DFT results

Task: estimate the DD-r2SCAN result for the point defect F_O in ferroelectric orthorhombic HfO2 (on the O site with 3 Hf neighbours at a mean 2.10 Å, net spin 1 μB at charge 0 and 0 μB at charge -1, in a metastable form at charge 0) (remark: one charge is never the lowest (negative U); such barriers missed their lab check, and real ones can be far lower).
Answer: classical capture barrier from the configuration-coordinate curves (electron capture at charge 0) 0.00 eV and Marcus capture barrier (electron capture at charge 0) 0.01 eV

Task: estimate the PBEsol result for the step along [010] on the (100) surface of Rh (Fm-3m) (unreconstructed, one layer high, from the vicinal (701) surface with terraces 13.2 Å wide) (remark: the same calculation in r2SCAN+rVV10 missed its lab check).
Answer: step formation energy per period 471 meV and step formation energy per length 124.9 meV/Å

Q: What does harmonic transition-state theory on rev-vdW-DF2 give for the elementary step cyclo[C(CHCH)CH(O)CHCHCHCH]* → cyclo[C(CHC)CH(O)CHCHCHCH]* + H* on the Ru(10-15) surface (remark: this method missed its lab check on barriers)?
A: The log10 of the forward rate constant in s⁻¹ (200 °C) is 13.0, the log10 of the forward rate constant in s⁻¹ (300 °C) is 13.1, the log10 of the forward rate constant in s⁻¹ (400 °C) is 13.1 and the log10 of the backward rate constant in s⁻¹ (300 °C, per site at unit coverages) is 5.6.

Q: What does r2SCAN+rVV10 give for the reaction [C4H9O3P]H* + Hf(OtBu)4 → [C4H9O3P]Hf(OtBu)3* + tBuOH (Hf(OtBu)4 = tetrakis(tert-butoxo)hafnium) at a full inhibitor layer of butylphosphonic acid (bound by BuPO3H2 + OH* → PC4H10O3* + H2O; 3.4 per nm²) on amorphous SiO2 with 4.1 OH/nm² (1.45 nm² cell) (remark: not checked against measurements; one patch of a glass that a learned potential made; the slab has a lower form; the top may be a constrained point on the way into the layer)?
A: The transition-state energy (relative to the separated reactants) is -0.69 eV.

Q: What does rev-vdW-DF2 give for Cl loss from SiCl2OC(CH3)(CHC(CH3)(O))* to form SiClOC(CH3)(CHC(CH3)(O))* + Cl* on PtSi(011) (Si-terminated, axis convention b < a < c) (remark: this method missed its lab check; the barrier may be far too high, as the path may not begin at the reactant's lowest pose)?
A: The activation barrier from the adsorbed reactant is 0.40 eV.

Q: What does harmonic transition-state theory on RPBE//rev-vdW-DF2 give for the reaction HCl* → Cl* + H* on Al-terminated θ-CuAl2(001) precovered with 5.5 Cl per nm² (1.46 nm² cell)?
A: The log10 of the backward rate constant in s⁻¹ (300 °C, per site at unit coverages) is 3.9.

Task: estimate the CCSD(T)//ωB97X-D3(BJ) result for the reaction HfO(OH)(g) + e⁻ → Hf(OH)⁺(g) + O(g) + 2e⁻ (remark: not checked against measurements).
Answer: thermochemical threshold energy at 0 K 13.79 eV

Task: estimate the LAK on r2SCAN geometries result for an O vacancy (charge +1; the missing O was bonded to 2 In, 1 Ga and 1 Zn; nearest metals Ga at 1.6 Å, Zn at 2.0 Å, In at 2.1 Å, In at 2.5 Å and Zn at 3.3 Å) in amorphous InGaZnO4 quenched at 3 K/ps (remark: not checked against measurements; a learned potential made the glass; this form is never the stable one in HSE06).
Answer: standard deviation of the whole ESR pattern from In, Ga and H hyperfine splittings 40.0 mT, standard deviation of the whole ESR pattern from In, Ga and H hyperfine splittings (without the nucleus that adds most) 23.2 mT and participation ratio of the spin (as a share of a cell of about 170 atoms) 0.070